When the neutral point defect Va_{Te} (next to 3 Cd and 3 Sn) in SnCd4S3Te2 (Cm, monoclinic) (simulation box of 30 atoms) is calculated with OFR2, the density of states within about 0.4 eV of the Fermi level is 0.164 states/eV per atom.

When ZnNi2IrSc4 (R-3m, rhombohedral) is calculated with AM05, the density of states within about 0.4 eV of the Fermi level is 0.671 states/eV per atom.

We ran optB88-vdW on the point defect Mo_{V} in Ru2VSi (P4/mmm, tetragonal) (1 in every 8 substituted) (remark: doubtful) and found that its density of states within about 0.4 eV of the Fermi level is 1.040 states/eV per atom and its spin polarisation near the Fermi level is 36.94 %.

We ran LDA on the neutral point defect Va_{Y} (site 2 of 2) in ZrY2CaP4 (P2/m, monoclinic) (simulation box of 32 atoms) and found that its density of states within about 0.4 eV of the Fermi level is 0.390 states/eV per atom.

We ran BEEF-vdW on Ga3Fe7 (P-1, triclinic) and found that its density of states within about 0.4 eV of the Fermi level is 0.668 states/eV per atom, its spin polarisation near the Fermi level is -40.84 % and its largest spin moment on one atom is 2.332 μB.

We ran HSE06 on the neutral point defect Fe_{Co} (site 2 of 3) in Al6Co5Fe (Cmmm, orthorhombic) (simulation box of 36 atoms) and found that its density of states within about 0.4 eV of the Fermi level is 0.160 states/eV per atom.

When Ga2NiRh4Y (P4/mmm, tetragonal) is calculated with LDA, the density of states within about 0.4 eV of the Fermi level is 0.827 states/eV per atom, the spin polarisation near the Fermi level is -24.25 % and the largest spin moment on one atom is 0.562 μB.

We ran HISS on the neutral point defect Va_{Ni} in Al3AgNi (R3m, rhombohedral) (simulation box of 35 atoms) and found that its density of states within about 0.4 eV of the Fermi level is 0.331 states/eV per atom.

We ran r2SCAN on the point defect Ti_{V} in W2VB2 (P4/mbm, tetragonal) (1 in every 6 substituted) and found that its density of states within about 0.4 eV of the Fermi level is 0.408 states/eV per atom.

When the neutral point defect Va_{Rh} (next to 2 Ga, 8 Rh and 2 V) in GaRh6V (P4/mmm, tetragonal) (simulation box of 32 atoms) is calculated with HSE06, the density of states within about 0.4 eV of the Fermi level is 0.564 states/eV per atom.

We ran BEEF-vdW on the neutral point defect Pd_{Al} in Al3Pd2La (P6/mmm, hexagonal) (simulation box of 36 atoms) and found that its density of states within about 0.4 eV of the Fermi level is 0.522 states/eV per atom.

We ran PBEsol on AgPt2 (I4/mmm, tetragonal) and found that its density of states within about 0.4 eV of the Fermi level is 1.045 states/eV per atom.

When TiMnCoGa (F-43m) is calculated with vdW-DF2, the density of states within about 0.4 eV of the Fermi level is 1.080 states/eV per atom, the spin polarisation near the Fermi level is -59.38 % and the largest spin moment on one atom is 0.981 μB.

When the neutral point defect Va_{Sn} (site 2 of 3) in Sn4InPd3La2 (P-4m2, tetragonal) (simulation box of 30 atoms) is calculated with BEEF-vdW, the density of states within about 0.4 eV of the Fermi level is 0.488 states/eV per atom.

We ran PBEsol on the point defect Cd_{In} in B1 InAs (1 in every 16 substituted) and found that its density of states within about 0.4 eV of the Fermi level is 0.552 states/eV per atom.

We ran r2SCAN+SOC on Cu7Pt3 (P-1, triclinic) and found that its density of states within about 0.4 eV of the Fermi level is 0.467 states/eV per atom.

When theta-TaN is calculated with GAM, the density of states within about 0.4 eV of the Fermi level is 0.043 states/eV per atom.

We ran r2SCAN+SOC on the point defect Pb_{Sn} in Sn2CuNi (P-3m1, trigonal) (1 in every 18 substituted) and found that its density of states within about 0.4 eV of the Fermi level is 0.398 states/eV per atom.

When a 2D sheet of Mo2NbSe4Te2 is calculated with AM05 (remark: doubtful: the cell's symmetry or starting geometry may have kept it from a lower structure), the density of states within about 0.4 eV of the Fermi level is 0.505 states/eV per atom.

When Cr3Ti5N8 (P4mm, tetragonal) is calculated with PBEsol, the density of states within about 0.4 eV of the Fermi level is 0.493 states/eV per atom, the spin polarisation near the Fermi level is 16.84 %, the shear modulus (Hill average) is 176.2 GPa, the Young's modulus (Hill average) is 437.9 GPa, the elastic constant C11 is 516.4 GPa and the elastic constant C12 is 202.1 GPa.

We ran PBEsol on Zr2AgS4 (I41/amd) and found that its density of states within about 0.4 eV of the Fermi level is 0.389 states/eV per atom.

We ran AM05 on Cu substituting for Mo in MoP (P3m1) (1 in 18) and found that its density of states within about 0.4 eV of the Fermi level is 0.392 states/eV per atom.

When BiTa8S15 (R3m, rhombohedral) is calculated with rVV10, the density of states within about 0.4 eV of the Fermi level is 0.507 states/eV per atom.

We ran r2SCAN on a neutral O interstitial in Ta4Rh3 (P6/mmm) (28-atom cell) (remark: doubtful: the average over energy may be far from the value at the Fermi level itself, and can even change the other way) and found that its density of states within about 0.4 eV of the Fermi level is 0.637 states/eV per atom.

We ran PBEsol on the point defect Na_{Sn} in A15 SnNb3 (Pm-3n, cubic) (dopant: Na, 25%) and found that its density of states within about 0.4 eV of the Fermi level is 1.197 states/eV per atom.

We ran optB88-vdW on InPd7Sb2 (I4/mmm, tetragonal) and found that its density of states within about 0.4 eV of the Fermi level is 0.341 states/eV per atom.

When the neutral point defect Cu_{Ga} in Ga4InCuO8 (F-43m, cubic) (simulation box of 28 atoms) is calculated with r2SCAN, the density of states within about 0.4 eV of the Fermi level is 0.186 states/eV per atom, the spin polarisation near the Fermi level is -84.83 %, the net spin moment of the cell is 2.001 μB and the largest spin moment on one atom is 0.666 μB.

We ran optB86b-vdW on the point defect In_{Ga} in GaZnIr2 (Fm-3m, cubic) (1 in every 8 substituted) and found that its density of states within about 0.4 eV of the Fermi level is 0.315 states/eV per atom.

When F substituting for N in delta′-NbN (P63/mmc) (1 in 18) is calculated with HSE06, the density of states within about 0.4 eV of the Fermi level is 0.141 states/eV per atom.

When a neutral In vacancy in NaInGe (F-43m) (24-atom cell) is calculated with r2SCAN+SOC, the density of states within about 0.4 eV of the Fermi level is 0.261 states/eV per atom.

We ran PBEsol on the point defect Al_{Zn} (4-fold site) in GaZn3Pt4Sr2 (C222, orthorhombic) (1 in every 9 substituted) and found that its density of states within about 0.4 eV of the Fermi level is 0.348 states/eV per atom.

We ran HSE06 on the neutral point defect Va_{Sc} in InRu3Sc2 (Cmmm, orthorhombic) (simulation box of 24 atoms) and found that its density of states within about 0.4 eV of the Fermi level is 0.503 states/eV per atom.